When the (11-20) surface of Zr2TaC2N [P3m1] (8.1 Å film) is calculated with hybrid DFT (HSE06), the calculated energy gap is 0.0 eV.

We ran HSE06+D3 on Be$_6$SeS$_5$ [P31m, trigonal] and found that its calculated energy gap is 4.5 eV.

When a (10$\bar{1}$1) slab of Li$_2$CeN$_2$ [P$\bar{3}$m1, trigonal] (8.0 Å thick film) is calculated with N12, the ionization potential is 2.9 eV.

We ran DFT (r2SCAN) on Al3As2Sb [P63mc] and found that its calculated energy gap is 1.1 eV.